* Al₆Re (Cmcm), stoichiometric composition: RPBE + transition-state theory with r2SCAN vibrations (remark: the same calculation in r2SCAN missed its lab check on diffusion in compounds; a lower path may exist) Arrhenius activation energy at 300 °C of the net-transport (not tracer) diffusivity of Re (along c) 4.33 eV, log10 of the net-transport (not tracer) diffusivity of Re in cm²/s at 100 °C (along c) -56.4, log10 of the net-transport (not tracer) diffusivity of Re in cm²/s at 300 °C (along c) -36.0, log10 of the net-transport (not tracer) diffusivity of Re in cm²/s at 400 °C (along c) -30.4
* O₂ on the bare IrO₂(110) surface, non-dissociative adsorption, θ = 0.83 nm⁻²: vdW-DF2 (remark: the thin slab distorts) shortest bond from adsorbate O to surface Ir 2.04 Å
* vacant O site in amorphous In–W oxide (In:W = 14:1): HSE (remark: a learned potential made the glass; probably too shallow; leaves out levels buried in the valence band; some of its traps are shallow in r2SCAN, and may ionise in a larger cell) standard deviation over sites of the filled Kohn-Sham defect level (charge 0) 0.40 eV
* amorphous In-Ga-Zn-O (In:Ga:Zn = 3:2:1), O atom (bonded to 2 In and 1 Ga; to 2 In and 2 Ga without the defect; 3.37 Å from the defect) at interstitial H (charge -1; as a hydroxyl; nearest metals Ga at 2.4 Å, In at 2.8 Å, In at 3.0 Å, In at 3.2 Å and Ga at 3.2 Å): LAK on r2SCAN geometries (remark: such values missed their lab check; a learned potential made the glass; it may ionize in a larger cell; metals trap two of the electrons, and in HSE06 such forms are almost never as stable as charge +1; includes a lasting rearrangement of the glass) quadrupole coupling C_Q of ¹⁷O -4.67 MHz
* amorphous In-Ga-Zn-O (In:Ga:Zn = 1:2:1), Ga atom (bonded to 5 O; 3.70 Å from the defect) at an O vacancy holding one H (charge -1; as H on metal; the missing O was bonded to 1 In and 2 Zn; nearest metals Zn at 1.7 Å, Zn at 1.9 Å, In at 2.3 Å, Ga at 3.3 Å and Ga at 3.7 Å): r²SCAN (remark: such values missed their lab check; a learned potential made the glass; metals trap two of the electrons, and in HSE06 such forms are almost never as stable as charge +1; the sign means little, as η is near 1) quadrupole coupling C_Q of ⁷¹Ga -15.3 MHz, field-gradient asymmetry η 0.90
* gaseous MgCp(OtBu), name: (tert-butoxo)(cyclopentadienyl)magnesium: ωB97M-V//ωB97X-D3(BJ) (remark: the ion is at best metastable) Mg 3s share of the extra electron's orbital in the relaxed anion 62 %, share of the extra electron's orbital in the relaxed anion that lies outside the free atoms' occupied shells 29 %, root-mean-square radius of the extra electron's orbital in the relaxed anion 2.7 Å
* Ga-Zn-O in the amorphous phase (Ga:Zn at. ratio 5:1), Ga atom (bonded to 4 O at 1.80 to 1.89 Å) (the 3rd highest in coupling of 3 such), pristine, quenched model 5: r2SCAN with semicore states (remark: such values missed their lab check; a learned potential made the glass) quadrupole coupling C_Q of ⁷¹Ga -34.2 MHz
* monoclinic (P21/c) HfO2 with Al on 3.12% of the cation sites, Y on 3.12% of the cation sites and compensating vacancies on 1.56% of the O sites, stress-free, one quasi-random Hf30AlYO63 cell: HSE mean static permittivity (at fixed strain) 17.1, lowest principal static permittivity (at fixed strain) 14.8, middle principal static permittivity (at fixed strain) 17.9, highest principal static permittivity (at fixed strain) 18.5
* N-incorporated SiO₂ on the polar surfaces of 4H-SiC, Si atom (bonded to 4 O at 1.57 to 1.79 Å; 2.8 Å from the defect's centre; 5.0 Å into the amorphous SiO2 from the interface at the C face (000-1) of 4H-SiC) at an O vacancy (charge +2; 2.3 Å into the amorphous SiO2 from the interface at the C face (000-1) of 4H-SiC) in a stack: r2SCAN ΔSCF on HSE06 geometries (remark: atoms' shifts narrowly missed their lab check; one small model of the interface; the frozen core made Si's shifts 12% too large in test molecules; includes this model's interface dipole; not converged with the cell's size) core-level Si 2p binding-energy shift (relative to the mean line inside the 4H-SiC without the defect) 4.61 eV
* sinoite (disilicon dinitride oxide), Al incorporated on the Si sublattice paired with F incorporated on the O sublattice, charge -1, spin 1/2, about C1 symmetry, nucleus: F with 1 Al at 1.84 Å and 1 Si at 1.93 Å, part of the defect, 1.93 Å from the atom with the most spin: r2SCAN on HSE06 geometries (remark: this charge is never the stable one) net spin on the atom (in its Voronoi cell) 0.154 electrons
* amorphous Na2Si2O5, one He atom, at one cell's bottleneck, in a ring of 2 Na, 4 Si and 6 O atoms, centred 1.56 Å from the nearest atom of the undisturbed glass, closest contact He to Na 2.22 Å: r2SCAN on r2SCAN+rVV10 geometries (remark: not checked against measurements; a learned potential made the glass; bonds of the glass change) barrier to permeation (highest point of the easiest path through the glass, relative to the free gas) 0.71 eV, barrier to diffusion (highest point of the easiest path through the glass, relative to the lowest site) 0.68 eV
* α-cristobalite SiO₂(101) at a single-silanol coverage of 4.9 groups/nm², etch step (*O)3Si(CH3) + H2O(g) → (*O)2Si(CH3)(OH) + *OH (H2O breaking the Si-O back bond), in-plane cell area of 1.63 nm²: transition-state theory on rev-vdW-DF2//r2SCAN+rVV10 (remark: r2SCAN+rVV10 missed its lab check on barriers) log10 of the rate constant of crossing the barrier in s⁻¹ (from the adsorbed state, 25 °C) -19.5, log10 of the rate constant of crossing the barrier in s⁻¹ (from the adsorbed state, 250 °C) -5.9, log10 of the rate constant of crossing the barrier in s⁻¹ (from the adsorbed state, 600 °C) 1.4
* aluminum nitride, Y incorporated on the Al sublattice paired with a N monovacancy, charge -1, spin 1, about Cs symmetry, nucleus: Al with 3 N at 1.90 to 1.95 Å, 2.85 Å from the atom with the most spin: DD-PBE0 on HSE06 geometries (remark: the ground state is unsure; the isotropic part lacks core polarization) isotropic ²⁷Al hyperfine coupling a 138 MHz, axial ²⁷Al hyperfine coupling b (A∥ = a + 2b) 9.48 MHz
* In-Ga-O in the amorphous phase (In:Ga at. ratio 1:2), In atom (bonded to 6 O at 2.09 to 2.37 Å), pristine, quenched model 4: LAK on r2SCAN geometries (remark: such values missed their lab check, which had only other elements; a learned potential made the glass) quadrupole coupling C_Q of ¹¹⁵In -298 MHz
* V_N near the Si₃N₄/Al₀.₂₅Ga₀.₇₅N interface on the polar faces of Al₀.₂₅Ga₀.₇₅N, 3.9 Å into the Al0.25Ga0.75N from interface 1, the metal face, (0001), of Al0.25Ga0.75N against Si3N4, total charge +1, reaction: the N vacancy + H2 → 2 H on its cations: r2SCAN + transition-state theory with a kT/h prefactor (remark: one path at one site in one model; not checked against measurements) log10 of the zero-point-corrected reverse rate per second (at 125 °C) -16.6, log10 of the zero-point-corrected reverse rate per second (at 400 °C) -4.3
* ZrO₂:Se in the polar Pca21 orthorhombic phase, 3.12% anion-site substitution, Zr₃₂O₆₂Se₂ supercell, zero stress: r2SCAN+rVV10 effective coordination number of Zr 6.5, mean bond length of Zr 2.154 Å, effective coordination number of O 3.4, mean bond length of O 2.150 Å, effective coordination number of Se 3.9, mean bond length of Se 2.617 Å
* zinc-blende AlAs (F-43m), O on As's site, charge -1, Cs symmetry, local vibrational mode: the 6th highest of 8, in a phonon gap: r²SCAN share of the mode's kinetic energy (on the defect's O) 0.43, share of the mode's kinetic energy (on a nearby As, the higher in share of 2 such) 0.06, share of the mode's kinetic energy (on a nearby As, the lower in share of 2 such) 0.06, share of the mode's kinetic energy (on an Al 1.85 Å from the defect's O, the higher in share of 2 such) 0.04, share of the mode's kinetic energy (on an Al 1.85 Å from the defect's O, the lower in share of 2 such) 0.04, angle of the motion from a ⟨110⟩ direction (for the defect's O) 5 degrees
* 3C-silicon carbide (F-43m), Ca incorporated on the C sublattice, charge state +2, off-center Ca, free-carrier scattering neglected, defect concentration 1×10²⁰ cm⁻³: HSE06 (partly with r2SCAN force constants) + T-matrix and Boltzmann transport (remark: the same calculation in r2SCAN missed its lab check on dopants that give free carriers; the defect's scattering is probably a little low; may not be converged in the phonon mesh; from a small supercell, whose images affect the defect strongly) reduction of the lattice thermal conductivity at 300 K 65 %, added thermal resistivity at 300 K 3.5 m K/kW
* amorphous In-Ga-Zn oxide (In:Ga:Zn = 2:3:1), Ga atom (bonded to 4 O; 3.88 Å from the defect) at an O vacancy holding one H (charge +1; as H on metal; the missing O was bonded to 2 In and 2 Ga; nearest metals Ga at 1.9 Å, Ga at 2.2 Å, In at 2.4 Å, In at 2.4 Å and Zn at 3.5 Å): r²SCAN (remark: such values missed their lab check; a learned potential made the glass) quadrupole coupling C_Q of ⁷¹Ga 14.9 MHz, field-gradient asymmetry η 0.82
* amorphous In-Zn oxide (In:Zn = 1:3), O atom (bonded to 4 Zn; 2.62 Å from the defect) at interstitial H (charge -1; as H on metal; nearest metals Zn at 1.6 Å, Zn at 1.7 Å, Zn at 2.0 Å, Zn at 2.6 Å and Zn at 3.4 Å): r²SCAN (remark: not checked against measurements; a learned potential made the glass; usually not the lowest form at this charge; without the cell's charged background, about 0.2 eV higher per unit of positive charge; with the core hole its sign may differ) initial-state O 1s binding-energy shift (relative to its element's mean in the defect-free film) -0.19 eV, initial-state O 1s binding-energy shift (relative to the same atom without the defect) -0.07 eV
* a-Ga₂O₃, metal with a share of the trapped electrons at an O vacancy holding one H (charge -1; with two electrons trapped on metals): r²SCAN (remark: such values missed their lab check; a learned potential made the glass; some sites aren't minima in HSE06; some sites include a lasting rearrangement of the glass) size of the quadrupole coupling C_Q of ⁷¹Ga (mean over the 4 sites where it's bonded to 3 O and 1 H) 27.8 MHz, size of the quadrupole coupling C_Q of ⁷¹Ga (mean over the 8 sites where it's bonded to 4 O) 23.2 MHz
* tantalum nitride (P-6m2), (10-10) cleavage through a layer of substitutional O on N sites, WC-type structure, 2.95 O per nm² or 1 per 4 primitive cells of the plane, neutral cell, cut between atomic planes 1.70 Å apart, with N outermost on one side and Ta on the other, with O on the relaxed surface after cleaving: r²SCAN (remark: r2SCAN probably overstates the clean faces' magnetism; the clean faces are a reconstruction, which may need heat to form) work function (of the face with O, on the side cut with N outermost) 4.53 eV
* step Rh(acac)3* → Rh(acac)2* + acac* on the (111) face of rhodium precovered by 5.7 CO adsorbates per nm², 1.57 nm² cell, acac: acetylacetonate: harmonic transition-state theory on optB88-vdW//rev-vdW-DF2 (remark: the same calculation in rev-vdW-DF2 missed its lab check on clean surfaces' barriers; the saddle has no imaginary mode on a rigid slab; DFT didn't follow the whole path; may be too fast, as any rise to the separated fragments isn't counted) log10 of the forward rate constant in s⁻¹ (200 °C) -1.3, log10 of the forward rate constant in s⁻¹ (300 °C) 1.3, log10 of the forward rate constant in s⁻¹ (400 °C) 3.1
* a Si vacancy near the interface of Si2N2O on Si(001), 2.3 Å into the Si from interface 1, at a site bonded to 4 Si: TASK (remark: one site in one model; one charge is only metastable; a nearby site is lower; a lower state of another sort isn't counted; includes a wider rearrangement of the stack; the same calculation in HSE06 missed its lab check) transition level above valence band of Si (0/-1) 1.45 eV
* gaseous Mg(NH2)(NHtBu), name: amido(tert-butylamido)magnesium: G0W0@ωB97X-D3(BJ)//ωB97X-D3(BJ) (remark: not checked against measurements) binding energy of occupied level 14 (counted from the highest, with levels of like energy grouped) 22.3 eV, binding energy of occupied level 15 (counted from the highest, with levels of like energy grouped) 23.4 eV, binding energy of occupied level 16 (counted from the highest, with levels of like energy grouped) 24.9 eV, binding energy of occupied level 17 (counted from the highest, with levels of like energy grouped) 26.6 eV
* the aqueous cleavage of the Si-H bond of Si(SiH3)3-H (a cluster model of silicon) by HF, no further explicit waters, etchant at 1 mol/L, direct path with no adduct: r2SCAN-D4/SMD//B3LYP-D4 (remark: this method missed its lab check) Gibbs energy of the reactant complex relative to the separated reactants (25 °C) 16.2 kJ/mol, Gibbs energy of the transition state relative to the separated reactants (Si-F forms, Si-H breaks and H transfer, 25 °C) 162.8 kJ/mol, Gibbs energy of the product complex relative to the separated reactants (25 °C) -59.2 kJ/mol
* 5-fold site on the GaF₃(01-12) surface, ligand transfer F* + SiCl3(CH3) → Cl* + SiFCl2(CH3), which hands Cl to a top Ga atom (originally bonded to 5 F), cell area 2.01 nm²: transition-state theory on HSE06-D3(BJ)//r2SCAN+rVV10 (remark: r2SCAN+rVV10 missed its lab check on barriers) log10 of the rate of crossing the barrier in s⁻¹ (from the gas at 1 Torr, per free site, 150 °C) 3.0, log10 of the rate of crossing the barrier in s⁻¹ (from the gas at 1 Torr, per free site, 250 °C) 2.4, log10 of the rate of crossing the barrier in s⁻¹ (from the gas at 1 Torr, per free site, 350 °C) 2.0, log10 of the rate constant of crossing the barrier in s⁻¹ (from the adsorbed state, 150 °C) 6.7, log10 of the rate constant of crossing the barrier in s⁻¹ (from the adsorbed state, 250 °C) 7.7, log10 of the rate constant of crossing the barrier in s⁻¹ (from the adsorbed state, 350 °C) 8.4
* ruthenium (P6₃/mmc), (0001) cleavage through a layer of interstitial H, Γ_H = 7.9 nm⁻² (1 per 2 primitive 2D cells), cell charge q = 0, cleaved between atomic planes spaced by 2.13 Å: r²SCAN traction (at a rigid opening of 2.2 Å) 4.81 GPa
* reaction Zr(cyclo[CCHCHCHCH])CpCl2* → ZrCpCl2* + cyclo[CCHCHCHCH]* on Si-terminated ZrSi2(021) (axes c < a < b): rev-vdW-DF2 (remark: this method puts whole depositions too far uphill) reaction energy (each species adsorbed separately) -0.56 eV
* tantalum (Im-3m), substitutional Fe dopant: optB86b-vdW on r2SCAN geometries (remark: not checked against measurements) solution energy (against bulk Fe) 0.07 eV
* In-Ga-O in the amorphous phase (In:Ga at. ratio 2:1), O atom (of a hydroxyl; neighbours In at 2.13 Å (which has 5 O), In at 2.14 Å (6 O); H at 0.977 Å; 0.98 Å from the defect) at interstitial H (charge +1; as a hydroxyl; nearest metals In at 2.6 Å, In at 2.8 Å, In at 2.8 Å, Ga at 3.3 Å and In at 3.6 Å): HSE06 on r2SCAN geometries (remark: such values missed their lab check; a learned potential made the glass) quadrupole coupling C_Q of ¹⁷O 7.50 MHz, field-gradient asymmetry η 0.54
* CaF2 (Fm-3m), O on F's site next to interstitial F, charge -1, C3v symmetry: r²SCAN bond length O-F (at the defect) 2.158 Å, net spin moment 1 μB